PBEsol ΔSCF on r2SCAN+rVV10 geometries run on a-Si2N2O carrying 1.7 NH2, 3.4 OH and 3.4 NH groups per square nanometre, surface N atom (bonded to 2 H and Si, and to Zr of the adsorbate; level with the adsorbate-free surface's top heavy atom; one of 2 alike) beside intact adsorbed ZrCl4, adsorbed at a surface density of 0.85 × 10¹⁴ per cm² (remark: its lab check passed, but had no case like this; one small patch, and a learned potential made the glass; the surface is metastable, as it has a lower form) finished: N 1s binding energy (referenced to the vacuum level of the adsorbate-free surface, calibrated to one measured line) = 404.28 eV, N 1s chemical shift referenced to the substrate's own N 1s line = 1.99 eV
r2SCAN+rVV10 run on β-Si3N4(0001) (NH2: 6.0/nm², NH: 6.0/nm²), reaction N-SiH(NMe2)2* + N → N-SiH(NMe2)(NMeCH2)* + NH (hydrogen abstraction by a radical; following N-H* + SiH(NMe2)3 → N-SiH(NMe2)2* + HNMe2; the grafted Si is bonded to one NH of the surface), slab area 1.50 nm² per cell (remark: not checked against measurements; no other adsorption site was searched) finished: pre-reaction adsorption energy (negative = energetically favorable) = -0.18 eV
r²SCAN run on additional rhodium atom in an amorphous SiBCN matrix containing 8% hydrogen, charge state 0, averaged over cells (remark: the glass is a bond-switching model; charge or spin leaves the guest in some cells) finished: Bader charge of Rh at the migration saddle point = 0.29 e, N↑ − N↓ at the saddle point of migration = 1 μ_B, closest-atom distance from Rh in the transition-state configuration for migration = 2.15 angstrom, deformation energy of the glass at the diffusion transition state = -0.15 eV
r²SCAN run on an N vacancy with added 2 F near the interface of Al2O3 on GaN(0001), 1.5 Å into the GaN from interface 1, the Ga face, (0001), of GaN against Al2O3 (remark: one site in one model; the defect moves or rebonds away from this site; includes a wider rearrangement of the stack; a lower state of another sort isn't counted; not checked against measurements) finished: binding energy (positive if bound) relative to 2 separate atoms of interstitial F 5.1 Å into the GaN (Fermi level at the VBM of GaN) = 7.19 eV
optB88-vdW//rev-vdW-DF2 run on the reaction WF6* → WF5* + F* on Si-terminated tetragonal WSi2(112) precovered with 4.8 CH3 per nm², 1.24 nm² cell (remark: the same calculation in rev-vdW-DF2 missed its lab check on clean surfaces' barriers; the layer rearranges into a higher form than its reference, and a lower one may exist; DFT didn't follow the whole path) finished: E_a from the adsorbed reactant = 1.59 eV, transition-state energy referenced to the vapour-phase reactant = 0.94 eV
PBEsol on r2SCAN geometries run on Ti5Si3 (P63/mcm), Y on Ti's site, the lowest of the inequivalent sites (remark: not checked against measurements) finished: solution energy of Y relative to bulk Y and bulk Ti = 0.84 eV
r2SCAN with half a core hole run on amorphous In-Ga-Zn oxide (In:Ga:Zn = 4:1:1), O atom (neighbours Ga at 1.80 Å (which has 4 O), In at 2.08 Å (5 O), In at 2.11 Å (6 O)), defect-free, quenched sample 5, 1 eV broadening, energy scale calibrated to ZnO's measured peak (remark: not checked against measurements; a learned potential made the glass) finished: X-ray absorption cross-section σ at O K-edge peak 1 of 2 = 1.23 Mb, absolute height of the 2nd of 2 peaks in the oxygen K-edge absorption spectrum = 1.00 Mb
RPBE run on VSi2 (P6222), C40 structure, in tension along [0001], other stresses relaxed finished: true stress at 1% tensile strain = 3.76 GPa, true stress at 2.5% tensile strain = 8.89 GPa, true stress at 5% tensile strain = 16.1 GPa, true stress at 7.5% tensile strain = 21.7 GPa, true stress at 10% tensile strain = 26.2 GPa, true stress at 12.5% tensile strain = 29.6 GPa
r2SCAN+rVV10 run on amorphous SiO2 structure of typical density obtained via bond-switching moves, reaction Si-O + HCl → Si-Cl + H-O of one molecule with one Si-O bond, for one 1.63 Å Si–O bond selected for low product energy, attacked Si coordinated by 4 O, leaving O by 2 Si, Si–O–Si angle 130° (remark: the glass is a bond-switching model; rough, as the saddle's unstable mode wasn't resolved) finished: ΔZPE‡ relative to the separated gas molecule and glass host = 0.05 eV
rev-vdW-DF2 run on Al(dmap)(CH3)2 adsorbed on Al-terminated NiAl(100), dmap: 1-dimethylamino-2-propoxide (remark: some starts fell apart, so it may be short-lived) finished: zero-point energy change on adsorption (ΔZPE) = 0.01 eV, work function change upon adsorption at one adsorbate per 1.49 nm² = -0.99 eV, highest harmonic wavenumber of the adsorbate = 3026 1/cm
r2SCAN with a full core hole run on In-Ga-O in the amorphous phase (In:Ga at. ratio 2:1), O atom (neighbours In at 2.02 Å (which has 6 O), In at 2.07 Å (5 O), In at 2.14 Å (6 O)), quenched structure 2, no defects, broadening of 1 eV, energy axis shifted so the ZnO peak matches experiment (remark: such values missed their lab check; a learned potential made the glass) finished: photon energy at which the O K-edge absorption cross section first reaches 0.25 Mb = 531.41 eV, centroid energy of the O K-edge absorption spectrum between 528 and 548 eV = 538.47 eV, E_peak (O K-edge XAS, peak 1 of 3) = 532.7 eV, energy of the 2nd of 3 maxima in the oxygen K-edge X-ray absorption spectrum = 537.0 eV, position of the 3rd of 3 oxygen K-edge X-ray absorption peaks = 540.4 eV
r2SCAN ΔSCF run on monoclinic ZrO2 (#14), Ca–Ge complex (Ca_Zr–Ge_Zr), charge -2, atom: Ca with 7 O at 2.22 to 2.48 Å, part of the defect (remark: such values missed their lab check, which had only other elements) finished: Ca 2p BE shift referenced to the calcium-on-zirconium defect with charge -2 = 0.34 eV, initial-state term of ΔE_B(Ca 2p) (reference: Ca on the Zr site, defect charge -2) = 0.33 eV, final-state screening term in ΔE_B(Ca 2p) relative to Ca_Zr(q = -2) = 0.01 eV